Simulation summary

At the DFT-LDA level, V2ZrS4Te2 [P-3m1] shows a magnetization M of 0.2 μ_B/atom.
According to DFT (PBEsol), L12 FePt3 [Pm-3m] (-1.6% biaxial strain in the (001) plane) (remark: not the ground state) has a magnetization M of 1.1 μ_B/atom. As measured, unstrained FePt3 (disordered fcc, Fm-3m) has a saturation moment per atom of 1 μB (disordered by cold working, low temperature).
At the HSE06 hybrid DFT level, Rb3FeO4 [I4/mmm] shows a magnetization M of 0.6 μ_B/atom.
According to HSE12s, Mn3IrRhSe8 [Cm] (under an applied pressure of 1 GPa) (remark: not the ground state) has a magnetization M of 0.8 μ_B/atom.
At the OFR2 level, MnRu3Al2 [P4/mmm] (remark: not the ground state) shows a magnetization M of 0.4 μ_B/atom.
At the TM level, MgIrF6 [R-3] shows a magnetization M of 0.1 μ_B/atom.
At the HSE06 hybrid DFT level, CoCu11 [C2/m] shows a magnetization M of 0.2 μ_B/atom.
According to DFT (PBEsol), CrPt5P [P4/mmm] has a magnetization M of 0.5 μ_B/atom.
At the r2SCAN meta-GGA level, Cu2CrGeSe4 [I-42m] (using the Cu2CrSiSe4 cell parameters) shows a magnetization M of 0.5 μ_B/atom.
At the r2SCAN meta-GGA level, FeCo3Pt [P21/m] shows a magnetization M of 1.8 μ_B/atom.
At the DFT (PBEsol) level, Sr3LaRuZnO8 [Amm2] (under biaxial strain of -1.6% in the (100) plane) shows a magnetization M of 0.2 μ_B/atom.
According to DFT (PBEsol), Co4NiCu3 [R-3m] (under biaxial strain of +1% in the (10-10) plane) has a magnetization M of 0.9 μ_B/atom.
According to DFT (PBEsol), Co2Nb3Ge4 [C2/m] has a magnetization M of 0.1 μ_B/atom.
At the HLE17 level, Ni4CrSe8 [F-43m] (remark: not the ground state) shows a magnetization M of 0.4 μ_B/atom.
According to TPSS, MoCo2Pt [I4/mmm] (under an applied pressure of 2.5 GPa) has a magnetization M of 0.0 μ_B/atom.
According to r2SCAN meta-GGA, FePdS2 [P-6m2] (-3% uniaxial deformation along [0001]) has a magnetization M of 0.6 μ_B/atom.
At the BEEF-vdW level, CoPd2Ni9 [P4/mmm] shows a magnetization M of 0.7 μ_B/atom.
According to r²SCAN+rVV10, CrPt5 [Cmmm] has a magnetization M of 0.6 μ_B/atom.
According to HSE06 hybrid DFT, VPt3Se5Te3 [P3m1] has a magnetization M of 0.1 μ_B/atom.
At the r2SCAN meta-GGA level, Gd2Pd6In [P-3m1] shows a magnetization M of 1.6 μ_B/atom.
According to GAM, TiSi3VC5 [P3m1] (using the TiSi3TaC5 cell parameters) has a magnetization M of 0.1 μ_B/atom.
At the r2SCAN meta-GGA level, SrVSb2 [R-3m] shows a magnetization M of 0.4 μ_B/atom.
At the DFT-LDA level, FeRu3 [I4/mmm] shows a magnetization M of 0.0 μ_B/atom.
According to DFT-LDA, CrTl [Fd-3m] has a magnetization M of 0.0 μ_B/atom.
According to DFT (PBEsol), CaNiO2 [P4/mmm] (remark: doubtful) has a magnetization M of 0.1 μ_B/atom.
According to rVV10, C14H22CuN4 [P-1] (under an applied pressure of 1 GPa) (remark: doubtful: the cell isn't fully relaxed) has a magnetization M of 0.0 μ_B/atom.
According to HISS, CaPdMn [Imma] (remark: not the ground state) has a magnetization M of 1.4 μ_B/atom.
At the DFT-LDA level, Ti3VS3Se5 [P3m1] (+3% uniaxial deformation along [1-100]) shows a magnetization M of 0.0 μ_B/atom.
At the DFT (PBEsol) level, Mn2IrCo2PdGa2 [P-4m2] (at 4 GPa) shows a magnetization M of 1.1 μ_B/atom.
At the r2SCAN meta-GGA level, PuIn2 [Cmmm] (+2.25% biaxial strain in the (100) plane, other dimensions held) (remark: not the ground state; doubtful: it relaxed to a cell whose proportions differ from the given one's by over 8%) shows a magnetization M of 0.0 μ_B/atom.
According to WC, SrFeAlSe4 [P4/nbm] has a magnetization M of 0.7 μ_B/atom.
At the DFT (PBEsol) level, MnCr2GeSe6 [R3] shows a magnetization M of 0.9 μ_B/atom.